Simulation summary

Task: estimate the HSE06@PBE result for a sheet of MgI2 (+1.6% uniaxial strain in its plane, at right angles to a shortest lattice vector).
Answer: E<sub>vac</sub> − E<sub>CBM</sub> 2.40 eV